Computed values

compound  system  method  remark  forward activation barrier from the adsorbed reactant [eV]
the reaction SiC* → C* + Si* on Rh(211)  -  rev-vdW-DF2  this method missed its lab check  0.44
surface reaction CHCC_ads → CCC_ads + H_ads on single-crystal Ru(10-15)  -  optB88-vdW//rev-vdW-DF2  the same calculation in rev-vdW-DF2 missed its lab check  1.29
the reaction IrO3* → IrO2* + O* on Ir(211)  -  r2SCAN+rVV10//rev-vdW-DF2  the same calculation in rev-vdW-DF2 missed its lab check  0.43
the reaction Al(acac)(CH3)* → Al(acac)* + CH3* on Mo(321)  acac: acetylacetonate  optB88-vdW//rev-vdW-DF2  the same calculation in rev-vdW-DF2 missed its lab check  0.28
the reaction CH2CHCHCHCHCHCC* → CHCHCHCHCHCHCC* + H* on Cu(111)  -  rev-vdW-DF2  this method missed its lab check  1.38
Mo(NH)(OH)Cl* → Mo(OH)Cl* + NH* on the Mo/N-terminated β-Mo2N(001) surface  -  RPBE//rev-vdW-DF2  a much lower path may exist  1.31
loss of one I atom from adsorbed SiI3CH3 to the surface, forming SiI2CH3* and I*, on Si-terminated TiSi2 (C54) (111)  -  RPBE//rev-vdW-DF2  the reactant is unbound in this method, so this means little  0.33
splitting of adsorbed SiBr2Cl into adsorbed SiBr2 and one chlorine adatom on the silicon-terminated (10-11) plane of hexagonal MoSi2  -  rev-vdW-DF2  this method missed its lab check; the surface itself rearranges  0.32
the reaction Ti(CH3)2* → Ti(CH2)(CH3)* + H* on Si-terminated TiSi(210) (axes b < c < a)  -  rev-vdW-DF2  this method missed its lab check  1.05
reaction AlH(CH3)2* → AlH(CH3)* + CH3* on Al/Ni-terminated NiAl(110) precovered with 8.5 CO per nm²  periodic surface cell of 0.94 square nanometres  r2SCAN+rVV10//rev-vdW-DF2  the same calculation in rev-vdW-DF2 missed its lab check on clean surfaces' barriers  0.54